Simulation summary

crystal & system & method & remark & result \\
\hline
the gas-phase reaction Zr(NHtBu)(NMe2)3 → Zr(NMe2)3 + NHtBu & - & PBE0-D3(BJ) & not checked against measurements & bond dissociation enthalpy at 298 K 383.1 kJ/mol; reaction entropy at 298 K and 1 bar 188 J/(mol K) \\
gas-phase reaction SnMe3(NHiPr) → SnMe3 + NHiPr & - & ωB97M-V//PBE0-D3(BJ) & not checked against measurements & bond dissociation enthalpy at 298 K 297.5 kJ/mol; Gibbs energy of reaction at 298 K and 1 bar 242 kJ/mol; Gibbs energy of reaction at 500 K and 1 bar 202 kJ/mol; Gibbs energy of reaction at 700 K and 1 bar 162 kJ/mol \\
gas-phase reaction MoCl5(NHtBu) → MoCl5 + NHtBu & - & CCSD(T)//PBE0-D3(BJ) & not checked against measurements & bond dissociation enthalpy at 298 K 160.7 kJ/mol \\
gas-phase reaction La(OAc)3 → La(OAc)2 + OAc & - & PBE0-D3(BJ) & not checked against measurements; the functionals disagree widely & bond dissociation enthalpy at 298 K 555.8 kJ/mol; reaction entropy at 298 K and 1 bar 171 J/(mol K) \\
the gas-phase reaction B(iBu)3 → B(iBu)2 + iBu & - & PBE0-D3(BJ) & not checked against measurements & bond dissociation enthalpy at 298 K 399.2 kJ/mol; reaction entropy at 298 K and 1 bar 221 J/(mol K) \\
gas-phase reaction VCl4 → VCl3 + Cl & - & ωB97M-V//PBE0-D3(BJ) & unsure, as CCSD(T) disagrees & bond dissociation enthalpy at 298 K 275.8 kJ/mol; Gibbs energy of reaction at 298 K and 1 bar 233 kJ/mol; Gibbs energy of reaction at 500 K and 1 bar 204 kJ/mol; Gibbs energy of reaction at 700 K and 1 bar 175 kJ/mol \\
the gas-phase reaction SF5 → SF4 + F & - & r²SCAN-D4//PBE0-D3(BJ) & not checked against measurements & bond dissociation enthalpy at 298 K 197.1 kJ/mol \\
the gas-phase reaction SiH3 → SiH2 + H & - & ωB97M(2)//PBE0-D3(BJ) & - & bond dissociation enthalpy at 298 K 286.4 kJ/mol \\
the gas-phase reaction Al(dmp)3 → Al(dmp)2 + dmp & dmp: 3-dimethylaminopropyl & ωB97M(2)//PBE0-D3(BJ) & not checked against measurements & bond dissociation enthalpy at 298 K 342.4 kJ/mol \\
gas-phase reaction SbCl3(PMe3) → SbCl3 + PMe3 & - & PBE0-D3(BJ) & not checked against measurements & bond dissociation enthalpy at 298 K 75.0 kJ/mol; reaction entropy at 298 K and 1 bar 164 J/(mol K) \\
gas-phase reaction SiMe3(NEt2) → SiMe2(NEt2) + Me & - & r²SCAN-D4//PBE0-D3(BJ) & - & bond dissociation enthalpy at 298 K 346.9 kJ/mol \\
gas-phase reaction MoO2(NMe2)2 → MoO2(NMe2) + NMe2 & - & ωB97M(2)//PBE0-D3(BJ) & not checked against measurements & bond dissociation enthalpy at 298 K 333.5 kJ/mol \\
the gas-phase reaction WCl5(SMe) → WCl5 + SMe & - & ωB97M(2)//PBE0-D3(BJ) & not checked against measurements; spin-orbit coupling is treated only roughly & bond dissociation enthalpy at 298 K 146.8 kJ/mol \\
gas-phase reaction AsMe2(NiPr2) → AsMe2 + NiPr2 & - & CCSD(T)//PBE0-D3(BJ) & not checked against measurements & bond dissociation enthalpy at 298 K 233.4 kJ/mol \\
gas-phase reaction BCl2(iPr-amd) → BCl2 + iPr-amd & iPr-amd: N,N'-diisopropylacetamidinato & CCSD(T)//PBE0-D3(BJ) & not checked against measurements & bond dissociation enthalpy at 298 K 522.1 kJ/mol \\
the gas-phase reaction Ge(NEtMe)2 → Ge(NEtMe) + NEtMe & - & PBE0-D3(BJ) & not checked against measurements & bond dissociation enthalpy at 298 K 272.9 kJ/mol; reaction entropy at 298 K and 1 bar 211 J/(mol K) \\